Computed values

r2SCAN gives Rh6In2C (#225) a formation energy of -0.26 eV per atom.